Simulation summary

With GGA-PBE, we obtain for orthorhombic molybdenum bromide MoBr3 (space group Pmmn, No. 59) a calculated smallest direct gap of 1.52 eV. Calculations on tetragonal Na3WO4Cl (space group P4/nmm, No. 129) (on the r2SCAN structure) with r2SCANh yield a calculated smallest direct gap of 6.14 eV.